Calculated properties

YPt₄In₄ (P6₃/mmc, #194) | r2SCAN | mean energy for a set of vacant lattice sites: 1.39 eV
Pt5GaSi (P4/mmm) | r2SCAN | mean energy for a set of vacant lattice sites: 0.77 eV